## Fe3Pt4Ni2(100) surface in C2/m, 3.9 Å thick
AM05 results
density of states within about 0.2 eV of the Fermi level: 1.203 states/eV per atom
spin polarisation near the Fermi level: -63.12 %
largest spin moment on one atom: 3.202 μB

## HfTi3Si4(110) surface in Pmc2_1, 8.3 Å thick
r²SCAN+rVV10 results
density of states within about 0.2 eV of the Fermi level: 0.657 states/eV per atom

## AuAg4In, (100) film, about 13 Å thick (on the ordered crystal's own axes), with Cu for the outermost Ag
r2SCAN results
density of states within about 0.2 eV of the Fermi level: 0.291 states/eV per atom

## Ag5Se in P-62m
HSE06 results
density of states within about 0.2 eV of the Fermi level: 0.153 states/eV per atom

## Ta3W5(110) surface in P4/mmm, 4.5 Å thick
HSE06 results
density of states within about 0.2 eV of the Fermi level: 1.131 states/eV per atom

## FeCo3Ge in Cmcm
HSE06 results
density of states within about 0.2 eV of the Fermi level: 0.200 states/eV per atom
spin polarisation near the Fermi level: 22.02 %
largest spin moment on one atom: 3.212 μB

## Ta3Nb3Pt2(10-10) surface in R32, 6.3 Å thick
HSE03 results
density of states within about 0.2 eV of the Fermi level: 0.815 states/eV per atom

## NaCl-type GdBi(001) surface, 12.6 Å thick
r2SCAN results
remark: doubtful
density of states within about 0.2 eV of the Fermi level: 0.094 states/eV per atom
spin polarisation near the Fermi level: 61.62 %

## YSc2Pd3 in P4/mmm
OFR2 results
density of states within about 0.2 eV of the Fermi level: 0.627 states/eV per atom

## CaNi2Cu4(100) surface in I4/mmm, 9.3 Å thick
N12 results
density of states within about 0.2 eV of the Fermi level: 0.582 states/eV per atom

## Rb2NaHgF6 in I4/m
PBEsol results
density of states within about 0.2 eV of the Fermi level: 0.838 states/eV per atom
shear modulus (Hill average): 8.11 GPa
Young's modulus (Hill average): 22.69 GPa
elastic constant C11: 50.94 GPa
elastic constant C12: 26.17 GPa
elastic constant C13: 33.89 GPa

## SrPtIn4(110) surface in Cmcm, 13.2 Å thick
WC results
density of states within about 0.2 eV of the Fermi level: 0.430 states/eV per atom

## ZrTiCu(100) surface in I4mm, 9.2 Å thick
r2SCAN results
density of states within about 0.2 eV of the Fermi level: 1.085 states/eV per atom

## Pd5Ag4(100) surface in I4/mmm, 4.2 Å thick
HSE06 results
density of states within about 0.2 eV of the Fermi level: 0.464 states/eV per atom

## Nb5W4 in I4/mmm
HSE06 results
density of states within about 0.2 eV of the Fermi level: 0.680 states/eV per atom

## Ti3Rh2Pt2(001) surface in C2/m, 18.8 Å thick
r²SCAN+SOC results
density of states within about 0.2 eV of the Fermi level: 0.707 states/eV per atom